## BaSr2Cu4 (Immm)
PET-OMat-S (machine-learned potential) results
B0: 30 GPa

## ScInO3 (R-3)
MACE-MPA-0 (machine-learned potential) results
B0: 121 GPa

## tetragonal Cd₂ZnSe₂Te (I4̄m2, tetragonal)
SevenNet-0 (machine-learned potential) results
B0: 44 GPa

## orthorhombic MgGa₂GeN₄ (Pmm2, orthorhombic)
PET-OMAD-S (machine-learned potential) results
B0: 159 GPa